First-principles data

CH3CH(CH3)O adlayer on the Si-terminated C49-TiSi2(021) surface (a < c < b), 1.36 nm² cell by rev-vdW-DF2 -> WF at 5.2 per nm² 3.61 eV, mean Bader charge per adsorbate at 5.2 per nm² -0.83 e, WF at 5.9 per nm² 3.40 eV, mean Bader charge per adsorbate at 5.9 per nm² -0.82 e